DFT results

crystal & symmetry & system & method & remark & result \\
\hline
ordered Al$_{0.75}$Ga$_{0.25}$P & Pm & - & PBE0@PBE & - & calculated band gap 3.05 eV \\
BiInSe3 & - & sheet, under -0.8% of biaxial strain in its plane & DFT (r2SCAN) & doubtful & electron affinity 4.95 eV \\